Computed values

Ir8 Ti1 in No. 139 / OFR2 / density of states within about 0.2 eV of the Fermi level 1.043 states/eV per atom
S2 Sn3 Te2 in No. 12 / PBEsol / density of states within about 0.2 eV of the Fermi level 0.397 states/eV per atom / shear modulus (Hill average) 16.41 GPa / Young's modulus (Hill average) 42.33 GPa / Poisson's ratio (Hill average) 0.289 / longitudinal speed of sound in a polycrystal 3.131 km/s / transverse speed of sound in a polycrystal 1.705 km/s
Al1 Au1 Ni1 Zr1 in No. 164, (10-10) facet, 14.7 Å thick layer / r2SCAN+rVV10 / density of states within about 0.2 eV of the Fermi level 0.588 states/eV per atom
Al1 V3 Zn3 in No. 176, (0001) facet, 10.9 Å thick layer / GAM / density of states within about 0.2 eV of the Fermi level 0.802 states/eV per atom
Co2 La2 Mg3 in No. 12 / BEEF-vdW / density of states within about 0.2 eV of the Fermi level 0.798 states/eV per atom / spin polarisation near the Fermi level 1.16 % / largest spin moment on one atom 0.751 μB
Au3 Mg1 Zr2 in No. 123, (110) facet, 8.7 Å thick layer / r²SCAN / density of states within about 0.2 eV of the Fermi level 0.881 states/eV per atom
Rh8 Ti1 in No. 139, (110) facet, 5.7 Å thick layer / HSE06 / density of states within about 0.2 eV of the Fermi level 1.042 states/eV per atom
Ga1 In1 Zn1 in No. 12 / HSE03+SOC / density of states within about 0.2 eV of the Fermi level 0.313 states/eV per atom